Computed values

r²SCAN and HSE06 predicts that hexagonal YbBaSi4N7 (P6_3mc, hexagonal) has a strongest infrared line of 787 cm-1, a strongest infrared line's intensity of 3998 km/mol, a total infrared intensity of 16461 km/mol and a highest polar longitudinal frequency of 1057 cm-1.